Calculated properties

* Y2Pd4ZnSi3 (space group P-4m2): HISS density of states N(E) averaged over approximately EF ± 0.4 eV 0.389 states/eV per atom
* BaLaZn2Si2 (11-20) (space group P-3m1), 6.4 Å thick film: r2SCAN+SOC (remark: doubtful) density of states N(E) averaged over approximately EF ± 0.2 eV 0.517 states/eV per atom
* Nb2Sn (space group I4/mmm), neutral Nb monovacancy (VNb), 27-site supercell, μ_Nb at the Nb-rich limit: HSE06 (remark: doubtful: it includes the strain energy of another functional's geometry) defect formation enthalpy ΔHf 2.49 eV
* SnGe4 (110) (space group I41/a), slab thickness 9.8 Å, H-passivated: HSE06 IP 4.95 eV
* BaAg2Al, (11-20)-cut slab, around 11 Å in thickness, indices relative to the ordered structure's axes, outermost Ag exchanged for Cu: PBEsol calculated band gap Eg 0.00 eV
* chromium tetraboride (space group Immm), B-site O (OB), 1 of 24 replaced: r2SCAN lattice constant a 2.881 Å, unit-cell parameter b 4.816 Å, c 5.427 Å, average distance from the dopant site to its 4 nearest neighbors 1.944 Å, change in average atomic volume 2.261 %
* lithium azide (LiN3) (space group C2/m), (010) surface, 11.5 Å film: r2SCAN surface energy γ 0.25 J/m²
* Cu2HgSiSe2Te2 (space group Fmm2), (110) surface, 14.8 Å film: PBEsol density of states N(E) averaged over approximately EF ± 0.2 eV 0.461 states/eV per atom
* Ni10Sn3 (space group P63/m), Sn-site In (InSn), 1 of 6 replaced: r2SCAN lattice constant a 6.992 Å, c 7.685 Å, average distance from the dopant site to its 13 nearest neighbors 2.689 Å, change in average atomic volume 0.060 %
* PdAu2Sn4 (space group C2/m), (110) surface, 11.7 Å film: r2SCAN E_vac − EF 4.37 eV
* Pb4SnSe4Te (space group Cm): r2SCAN (remark: doubtful) effective mass of electrons 0.14 m_0
* Ta2Mo2S7Te (space group P3m1), neutral antisite Ta on the Mo sublattice (TaMo) (site 2 of 2), 36-atom supercell: HSE12s density of states N(E) averaged over approximately EF ± 0.4 eV 0.394 states/eV per atom
* namansilite (NaMnSi2O6): r2SCAN+rVV10 magnetization M 0.40 μB per atom
* HfZrCS (space group P-3m1), neutral interstitial C (C_i), pure-element reservoirs, 32-atom supercell: r2SCAN+D3(BJ)+SOC defect formation enthalpy ΔHf 2.97 eV
* Y2Cu3Zn4Al (space group P-4m2), neutral antisite Cu on the Zn sublattice (CuZn) (site 1 of 3), 40-atom supercell: HSE06 density of states N(E) averaged over approximately EF ± 0.4 eV 0.446 states/eV per atom
* Cs3RbC4O4 (space group Amm2): MACE-MPA-0 (machine-learned potential) formation energy from the elements -0.92 eV/atom